In-Ga-Zn oxide (amorphous, 1:4:1 metal atomic ratio), nearest metal to an H on metal at an O vacancy holding two H (charge +2) by HSE06 on r2SCAN geometries (remark: such values missed their lab check; a learned potential made the glass; some sites include a lasting rearrangement of the glass) -> arithmetic mean of the unsigned ⁷¹Ga quadrupole couplings C_Q (eQV_zz/h) at 7 such gallium sites 21.0 MHz, ⁷¹Ga nuclear quadrupole coupling constant C_Q (smallest absolute value, 7 sites with Ga in that position) 16.8 MHz, highest gallium-71 quadrupolar coupling magnitude C_Q across 7 sites where the atom is gallium 26.4 MHz, standard deviation (1σ) of the magnitude of the ⁷¹Ga quadrupolar coupling constant C_Q over 7 sites where that atom is Ga 3.2 MHz
In-Ga-Zn oxide (amorphous, 4:1:1 metal atomic ratio), nearest metal to an H on metal at an O vacancy holding one H (charge +1) by HSE06 on r2SCAN geometries (remark: such values missed their lab check; a learned potential made the glass) -> arithmetic mean of the unsigned ⁷¹Ga quadrupole couplings C_Q (eQV_zz/h) at 6 such gallium sites 18.0 MHz, ⁷¹Ga nuclear quadrupole coupling constant C_Q (smallest absolute value, 6 sites with Ga in that position) 9.2 MHz, highest gallium-71 quadrupolar coupling magnitude C_Q across 6 sites where the atom is gallium 29.7 MHz, standard deviation (1σ) of the magnitude of the ⁷¹Ga quadrupolar coupling constant C_Q over 6 sites where that atom is Ga 8.6 MHz
amorphous In-Ga mixed oxide with a molar In-to-Ga ratio of 3:1, nearest metal to an H on metal at an O vacancy holding two H (charge 0) by DFT-r2SCAN (remark: such values missed their lab check; a learned potential made the glass) -> arithmetic mean of the unsigned ⁷¹Ga quadrupole couplings C_Q (eQV_zz/h) at 9 such gallium sites 21.4 MHz, ⁷¹Ga nuclear quadrupole coupling constant C_Q (smallest absolute value, 9 sites with Ga in that position) 12.4 MHz, highest gallium-71 quadrupolar coupling magnitude C_Q across 9 sites where the atom is gallium 34.0 MHz, standard deviation (1σ) of the magnitude of the ⁷¹Ga quadrupolar coupling constant C_Q over 9 sites where that atom is Ga 8.1 MHz, mean absolute quadrupolar coupling constant C_Q (e²qQ/h) of ⁷¹Ga over the 6 sites with 3 O and 1 H neighbours 19.8 MHz, mean absolute quadrupolar coupling constant C_Q (e²qQ/h) of ⁷¹Ga over the 3 sites with 4 O and 1 H neighbours 24.7 MHz
amorphous In-Ga-Zn oxide (In:Ga:Zn = 2:1:2), nearest metal to an H on metal at an O vacancy holding one H (charge +1) by LAK on r2SCAN geometries (remark: such values missed their lab check; a learned potential made the glass; some sites include a lasting rearrangement of the glass) -> highest gallium-71 quadrupolar coupling magnitude C_Q across 9 sites where the atom is gallium 26.0 MHz, standard deviation (1σ) of the magnitude of the ⁷¹Ga quadrupolar coupling constant C_Q over 9 sites where that atom is Ga 6.9 MHz
In-Ga-Zn oxide (amorphous, 1:1:4 metal atomic ratio), metal atom (of those within 4 Å) whose 1s level changes most at interstitial H (charge +1) by DFT-r2SCAN (remark: such values missed their lab check; a learned potential made the glass; some sites include a lasting rearrangement of the glass) -> highest gallium-71 quadrupolar coupling magnitude C_Q across 4 sites where the atom is gallium 22.7 MHz, standard deviation (1σ) of the magnitude of the ⁷¹Ga quadrupolar coupling constant C_Q over 4 sites where that atom is Ga 6.3 MHz